an adlayer of dmbd on Ru(10-15), 1.35 nm² cell, dmbd: 2,3-dimethylbutadiene by optB88-vdW//rev-vdW-DF2 (remark: not checked against measurements; a forced packing, past saturation) → mean adsorption energy per adsorbate (negative if bound) (3.7 per nm²) -1.35 eV
an adlayer of CO on Co/Si-terminated CoSi2(110), 1.21 nm² cell by rev-vdW-DF2 (remark: not checked against measurements; a forced packing, past saturation) → mean adsorption energy per adsorbate (negative if bound) (11.5 per nm²) -1.08 eV